Simulation summary

## Fe3MnBi4O12 in P1, no. 1
r²SCAN+U results
site magnetic moment (max.): 3.79 Bohr magnetons
saturation magnetization: 0.04 T
energetic preference for ferromagnetism over the lowest-lying alternative ordering: -106 meV per magnetic atom

## NbMg2N3 in C2/c, no. 15
HSE06 results
computed min. direct gap: 3.02 eV
computed E_gap with SO coupling: 2.31 eV

## η-Co2Mo4C
r²SCAN+DMFT at 600 K with a fixed double counting, paramagnetic results
paramagnetic DMFT band gap: 0.0 eV
DMFT mass renormalization: 1.30
Sommerfeld parameter γ per f.u. in dynamical mean-field theory (DMFT): 22.5 mJ/(mol K²)
instantaneous on-site magnetic moment m_inst (DMFT): 1.747 Bohr magnetons
long-time μ_loc (DMFT): 0.23 Bohr magnetons

## Y3Ge in Pnma, no spin
r2SCAN results
formation energy per atom: -0.55 eV per atom

## CsSe4 in Pbcm, no. 57
r²SCAN+rVV10 results
incompressibility: 16 GPa

## Sr2Tl2O5 in Ima2, no. 46
HSE06 results
computed min. direct gap: 0.36 eV
computed E_gap with SO coupling: 0.34 eV

## FeSb2O6 in P42/mnm, no. 136, (112) surface
r2SCAN results
work function Φ: 4.72 eV

## VNb5 in C2/m, no. 12
r2SCAN results
magnetic moment: 0.00 μB/atom

## BaB4S7 in Pmn21, no. 31
HSE06 results
volume: 16.6 A^3/atom

## Ta3AlO9 in C2/c, no. 15
r2SCAN results
volume: 13.7 A^3/atom

## RhCa in Cmcm, no. 63, element: Rh
r²SCAN, with a core hole results
mean EB(Rh 3d5/2) with the core hole included: 306.25 eV
span of 3d5/2 XPS binding energies over all rhodium sites: 0.05 eV

## Na2AuBi in Cmcm, start: r²SCAN
GW (G0W0 from r²SCAN) results
computed bandgap energy: 0.83 eV